{"compound": "a-SiO₂ with an OH site density of 4.1 sites/nm²", "system": "reaction [C2F3O2]* + MoO2Cl2 → Cl* + [C2F3O2]MoO2Cl at a full inhibitor layer of CF3COOH (bound by CF3COOH + OH* → C2O2F3* + H2O; 3.4 per nm²), less one molecule per cell,, slab cell with a surface area of 1.45 nm²", "method": "HSE06-D3(BJ)//r2SCAN+rVV10", "remark": "not checked against measurements; an unconfirmed saddle; one patch of a glass that a learned potential made; the slab has a lower form", "transition-state energy referenced to the reactants at infinite separation [eV]": 0.88, "activation energy E_a referenced to the adsorbed state [eV]": 1.65}
{"compound": "clean (0001) facet of Ru", "system": "reaction Ta(NMe2)5 → Ta(NMe2)4* + NMe2* (Ta(NMe2)5 = pentakis(dimethylamido)tantalum) at a full inhibitor layer of acetylacetone (enol) (bound by Hacac → C5H7O2* + ½ H2; 2.5 per nm²), less one molecule per cell,, slab cell with a surface area of 1.57 nm²", "method": "r2SCAN+rVV10", "remark": "not checked against measurements", "transition-state energy referenced to the reactants at infinite separation [eV]": 1.64, "activation energy E_a referenced to the adsorbed state [eV]": 2.81, "TS energy on the inhibited surface relative to that on the uninhibited surface, each at its best site [eV]": 3.96}